Calculated properties

compound, case, theory, remark, VBM weight on layer 6 from the bottom [%], conduction band edge at a fraction 0.56 of the path from Γ to K with respect to the vacuum level above the slab [eV], fraction of the CBM probability density in layer 1 from the bottom [%], fraction of the CBM probability density in layer 2 from the bottom [%], fraction of the CBM probability density in layer 3 from the bottom [%], fraction of the CBM probability density in layer 4 from the bottom [%]
AbA/CaC/BcB/CaC/AbA/BcB stacking of 6-layer WSe2, "stacking listed bottom to top, anions in uppercase", rev-vdW-DF2 with spin-orbit coupling, not checked against measurements, 99, -4.251, 5, 21, 40, 24